DFT results

the saddle point for the gas-phase MoCl3I + HI → MoCl2I2 + HCl protonolysis reaction (triplet pathway) was studied in ωB97X-D3(BJ), where its r(H–Cl) for the bond being formed equals 1.38 Å and its MBO of the forming H–Cl bond equals 0.71.